DFT results

SiMe3(NMe2) adsorbed on α-cristobalite SiO2(101) with 4.9 OCH3 per nm², associative (non-dissociative) adsorption at 0.61 nm⁻²; r2SCAN+rVV10 (remark: at best metastable, as a reacted form is lower in r2SCAN+rVV10); shortest nonbonded distance from adsorbate C to surface H 2.56 Å; largest change in C-H bond length on adsorption 0.013 Å
H-capped diamond(111) (one H on every first-layer C) with adsorbed CO, associative (non-dissociative) adsorption at 1.14 nm⁻²; r2SCAN+rVV10; shortest nonbonded distance from adsorbate C to surface H 2.82 Å; largest change in C-O bond length on adsorption 0.000 Å